Calculated properties

Formula, Symmetry, Theory, Remark, Result, experimental value
Zr2Mn4BeN2, "Ama2, orthorhombic", r2SCAN+rVV10, -, total magnetic moment per atom 0.0 Bohr magnetons per atom, -
SrGeO2(OH)2, "Cc, monoclinic", r2SCAN+rVV10, -, formation energy -2.0 eV per atom, -
Rb2SnI6 (rubidium hexaiodostannate), "P4/mnc, tetragonal", HSE06 hybrid DFT, -, calculated bandgap energy 1.4 eV, -
Zr3Ni8Ga5, "Pm-3m, cubic", GGA-PBE, -, mass density 8.14 g/cm³; decomposition energy (negative if stable) 46 meV per atom; cohesive energy 4.84 eV per atom; N(EF) 0.66 per eV per atom, -
Mg9Ni4Al2O16, P4/mmm, a study of an altermagnet's splitting in HSE06 (with PBEsol's k-mesh correction), from a coarse k-mesh, HSE06-calculated average altermagnetic (AM) splitting of opposite-spin bands 0.061 eV, -
TlAgCdSe2, "Pmc2_1, orthorhombic", r2SCAN+rVV10, -, formation energy -0.4 eV per atom, -
Cs3K(O2)2, Pm, r2SCAN meta-GGA, -, cell volume per atom 25 Å3/atom, -
GdMg4Au4, "I4/mmm, tetragonal", r2SCAN meta-GGA, -, total magnetic moment per atom 0.0 Bohr magnetons per atom, -
NiMnAl2O6, "R3, rhombohedral", r2SCAN+U, -, cell volume per atom 9 Å3/atom, -
PtXeF6, P-1, r2SCAN+D4, -, calculated bandgap energy 1.5 eV, -
HgInAlTe4, "I-4, tetragonal", HSE06 hybrid DFT, -, cell volume per atom 34 Å3/atom, -
ScAlO3 (scandium aluminate), "C2/c, monoclinic", GGA-PBE, -, mass density 3.47 g/cm³; cohesive energy 6.63 eV per atom, "ScAlO3 (perovskite, Pnma): density 4.28 g/cm³"
BaMnSi2O6, "Fdd2, orthorhombic", r2SCAN+U, -, calculated bandgap energy 3.4 eV, -
PdPt3S4, "Cmmm, orthorhombic", HSEsol, -, calculated bandgap energy 1.4 eV, -
TiFeH4, R-3m, HSE06 hybrid DFT, -, calculated bandgap energy 0.0 eV, -
P4S16, "P-1, triclinic", r2SCAN+D4, -, minimum directional electron effective mass 1.79 m_0; electron effective mass in the heaviest direction 12.43 m_0; conduction-band density of states effective mass 7.69 m_0; interband spacing to the next-higher band at the electron band edge 0.20 eV; minimum interband spacing to the next-higher band over near-edge electron states 0.00 eV; effective hole mass mh* along the direction of smallest mass 1.37 m_0, -
hexagonal plutonium trihydride, "P6_3/mmc, hexagonal", r2SCAN meta-GGA, -, maximum local moment m_max 4.13 μ_B; magnetization 0.00 T; energy of the lowest non-ferromagnetic order relative to the ferromagnetic state -46 meV per magnetic atom, -
CoNbCl6, "R-3, rhombohedral", r2SCAN+U, -, cell volume per atom 23 Å3/atom, -
K2BeF4 (potassium fluoroberyllate), "F-43m, cubic", HSE06 hybrid DFT, -, calculated bandgap energy 7.6 eV, -
CrF4 (chromium tetrafluoride), "I4_1md, tetragonal", r2SCAN+U, -, total magnetic moment per atom 0.0 Bohr magnetons per atom, -
UAu2Zn2, I4/mmm, GGA-PBE, -, formation energy -0.2 eV per atom, -
CsMnGeTe4, "I222, orthorhombic", GGA-PBE, -, mass density 4.11 g/cm³; decomposition energy (negative if stable) 74 meV per atom; cohesive energy 2.89 eV per atom, -
YAB (yttrium aluminum borate), -, r2SCAN meta-GGA, -, formation energy -3.1 eV per atom, -
KCa2Cd2P3, "R-3m, rhombohedral", r2SCAN+rVV10, -, mass density 3.68 g/cm³; decomposition energy (negative if stable) 36 meV per atom; cohesive energy 3.16 eV per atom, -